Computed values

At the r2SCAN level, xenotime-type lutetium orthoarsenate shows a theoretical band gap of 4.61 eV.